Zr3TiS8, neutral Zr vacancy (V_{Zr}) in a sheet, 36-atom cell, chemical potentials of the pure elements by PBEsol -> E_f 6.3 eV
monoclinic LaYTl2S4 (P2/m), neutral Tl-on-La antisite (Tl_{La}), 32-atom cell, chemical potentials of the pure elements by r2SCAN -> E_f 6.1 eV
BiSb2Te3 (P-3m1), neutral Te vacancy (next to 3 Bi and 3 Sb), 48-atom cell, from the pure elements by LDA (remark: doubtful: it includes the strain energy of another functional's geometry) -> E_f 2.2 eV
monoclinic Mo4S4SeTe3 (Cm), neutral Te-on-S antisite (Te_{S}) (site 2 of 4), 24-atom cell, chemical potentials of the pure elements by LDA (remark: doubtful: it includes the strain energy of another functional's geometry) -> E_f 1.1 eV
Hf4ZrSe10 (C2/m), neutral Se vacancy (site 1 of 3), 45-atom cell, from the pure elements by MACE-MPA-0+D3(BJ) (machine-learned potential) -> E_f 2.6 eV
tetragonal La2Ir4GaSi3 (P-4m2), neutral Si vacancy (V_{Si}) (5-fold site), 30-atom cell, chemical potentials of the pure elements by r²SCAN+SOC (remark: doubtful: it includes the strain energy of another functional's geometry) -> E_f 3.6 eV
trigonal W3MoS6Te2 (P3m1), neutral Te vacancy (V_{Te}) (next to 3 W), 36-atom cell, chemical potentials of the pure elements by rVV10 -> E_f 1.2 eV
monoclinic KLiMgO2 (C2/m), neutral Li-on-K antisite (Li_{K}), 30-atom cell, chemical potentials of the pure elements by LDA (remark: doubtful: it includes the strain energy of another functional's geometry) -> E_f 0.1 eV
AgSn2TeSe3 (R-3m), neutral Sn-on-Se antisite, 28-atom cell, from the pure elements by r2SCAN -> E_f 1.1 eV
Sn4S3Se2Te3 (P3m1), neutral S vacancy (site 1 of 3), 36-atom cell, from the pure elements by rVV10 (remark: doubtful: a reported test of magnetic order or of stability may not show what is said of it) -> E_f 0.2 eV
orthorhombic La3YSb4 (Cmmm), neutral Y vacancy (V_{Y}), 32-atom cell, chemical potentials of the pure elements by PBEsol -> E_f 5.5 eV
tetragonal BaZnGa2Al (I-4m2), neutral Al-on-Ga antisite (Al_{Ga}), 25-atom cell, chemical potentials of the pure elements by r2SCAN -> E_f 0.4 eV
Ca6As3O2 (I4/mmm), neutral Ca interstitial, 33-atom cell, from the pure elements by HSE06 (remark: doubtful: it includes the strain energy of another functional's geometry) -> E_f -1.9 eV
triclinic hafnium(IV) iodide (HfI4) (P-1), neutral H interstitial defect (H_{i}), supercell of 30 atoms, under hafnium-rich conditions by MS0 (remark: doubtful: it includes the strain energy of another functional's geometry) -> E_f 1.9 eV
Pt3SSe3Te2 (Cm), neutral Se-on-Te antisite (site 1 of 2), 27-atom cell, from the pure elements by rVV10 -> E_f 0.0 eV
orthorhombic CsKCdSn (Amm2), neutral Cs vacancy (V_{Cs}), 32-atom cell, chemical potentials of the pure elements by PBEsol+D3 (remark: doubtful: it includes the strain energy of another functional's geometry) -> E_f 2.0 eV
tetragonal TaIr2Cu (I4/mmm), neutral Ta-on-Cu antisite (Ta_{Cu}), 32-atom cell, chemical potentials of the pure elements by r²SCAN+rVV10 -> E_f -0.9 eV
monoclinic Na2Li2HfO4 (C2/m), neutral Na vacancy (V_{Na}), 27-atom cell, chemical potentials of the pure elements by PBEsol -> E_f 3.7 eV
trigonal Zr6RhAs2 (P31m), neutral As-on-Zr antisite (As_{Zr}) (14-fold site), 27-atom cell, chemical potentials of the pure elements by vdW-DF2 (remark: doubtful: it includes the strain energy of another functional's geometry) -> E_f 0.4 eV
tetragonal SrAuZnSi2 (I-4m2), neutral Sr vacancy (V_{Sr}), 25-atom cell, chemical potentials of the pure elements by MS0 (remark: doubtful: it includes the strain energy of another functional's geometry) -> E_f 3.4 eV
monoclinic NaSr2LaS4 (P2/m), neutral Sr vacancy (V_{Sr}) (site 1 of 2), 32-atom cell, chemical potentials of the pure elements by MACE-MPA-0 (machine-learned potential) -> E_f 5.2 eV
cubic IrPdCuGa (F-43m), neutral Cu-on-Ga antisite (Cu_{Ga}), 32-atom cell, chemical potentials of the pure elements by PET-OMat-S (machine-learned potential) -> E_f 1.6 eV
tetragonal Cu8Sb (I4/mmm), neutral Cu vacancy (V_{Cu}) (next to 11 Cu and 1 Sb), supercell of 27 atoms, under copper-rich conditions by HSE06 (remark: doubtful: it includes the strain energy of another functional's geometry) -> E_f 0.9 eV
monoclinic SnGe6Se3Te4 (Cm), neutral H interstitial defect (H_{i}), 56-atom cell, chemical potentials of the pure elements by HSE06 (remark: doubtful: it includes the strain energy of another functional's geometry) -> E_f 1.2 eV
trigonal Ti5TaAl2C4 (P-3m1), neutral Ta vacancy (V_{Ta}), 48-atom cell, chemical potentials of the pure elements by r2SCAN -> E_f 5.7 eV
rhombohedral Pb2Sn2SSe3 (R-3m), neutral Sn vacancy (V_{Sn}), 32-atom cell, chemical potentials of the pure elements by HSE06 (remark: doubtful: it includes the strain energy of another functional's geometry) -> E_f 1.0 eV
Sc6Sn2O (Fm-3m), neutral Sc vacancy, 36-atom cell, from the pure elements by PBEsol -> E_f 1.0 eV
cubic Fe3Pt (Pm-3n), neutral Fe-on-Pt antisite (Fe_{Pt}), supercell of 32 atoms, under iron-rich conditions by LDA (remark: doubtful: it includes the strain energy of another functional's geometry) -> E_f 1.1 eV
rhombohedral Mg2CdZn5O8 (R3m), neutral interstitial Cd (Cd_{i}), 48-atom cell, chemical potentials of the pure elements by PET-OMat-S (machine-learned potential) -> E_f 3.4 eV
trigonal SrRuIrO6 (P312), neutral F interstitial defect (F_{i}), 27-atom cell, chemical potentials of the pure elements by SCAN+rVV10 (remark: doubtful: it includes the strain energy of another functional's geometry) -> E_f -0.6 eV
rhombohedral FrRuF6 (R-3m), neutral interstitial F (F_{i}), 24-atom cell, chemical potentials of the pure elements by r2SCAN -> E_f 0.9 eV
hexagonal Ca5P3H (P63/mcm), neutral Ca vacancy (V_{Ca}) (5-fold site), 36-atom cell, chemical potentials of the pure elements by LDA (remark: doubtful: it includes the strain energy of another functional's geometry) -> E_f 4.0 eV